Al7PSb6 (I-4m2, #119), Zn-for-Al substitution (site 1 of 4), substituted fraction x = 1/14
functional: PBEsol+D3
remark: doubtful
net spin moment of the cell: 0.247 μB
largest spin moment on one atom: 0.027 μB